| Formula | Case | Theory | Remark | Length of the new Ge-Br bond in the product [Å] |
|---|---|---|---|---|
| Ge(100)(2×1)-Cl, one Cl atop each dimer atom | etch step Br(g) → Br (on the site's own Ge), with none of the surface's bonds parted (the first reaction of Br• near the Ge-Ge dimer bond of (*Ge)2(*GeCl)GeCl), 1.28 nm² surface cell | r2SCAN+rVV10 | its electronic state is in doubt | 2.40 |